Computed values

HISS + one-dimensional multiphonon theory with HSE06 coupling predicts that the complex formed by a La dopant on a Hf site and a vacancy on the O sublattice (La_Hf–V_O) in monoclinic HfO₂ (O site with 3 Hf ligands, mean bond length 2.08 Å, net spin moment 1 μB when the charge is +2 and 0 μB when it is +1) (remark: the host also self-traps holes; such values missed their lab check badly, and real capture can be far faster) has a hole-capture cross section of the +1 charge state at room temperature, direct multiphonon process of 2.8e-18 cm².
HISS + one-dimensional multiphonon theory with HSE06 coupling predicts that a Pt dopant on a Si site (Pt_Si) in 4H-SiC (h configuration on the Si sublattice, M(q = +1) = 1 μ_B, M(q = 0) = 2 μ_B) (remark: the spin is unsure; from an extrapolated curve; other routes probably dominate; such values missed their lab check badly, and real capture can be far faster) has a hole-capture cross section of the 0 charge state at room temperature, direct multiphonon process of 7.5e-20 cm².
r2SCAN + one-dimensional multiphonon theory with HSE06 coupling gives a gallium–oxygen divacancy (V_Ga–V_O) in InGaZnO₄ (P2/m) (no cation disorder, O site with first shell of 2 Ga + 2 Zn at mean distance 1.99 Å, net spin moment 2 μB in charge state +1 and 1 μB in charge state 0) (remark: one charge is never the lowest (negative U); near or past the s-wave limit, so it only shows fast capture; such values missed their lab check badly, and real capture can be far faster) a hole-capture cross section of the 0 charge state at room temperature, direct multiphonon process of 6.8e-16 cm².
HISS + one-dimensional multiphonon theory with HSE06 coupling gives an interstitial Zr atom (Zrᵢ) in Si-I (overall spin moment 2 μB when the defect charge is +2, 3 μB when it is +1) (remark: the spin is unsure; from an extrapolated curve; other routes probably dominate; such values missed their lab check badly, and real capture can be far faster) a hole-capture cross section of the +1 charge state at room temperature, direct multiphonon process of 2.7e-21 cm².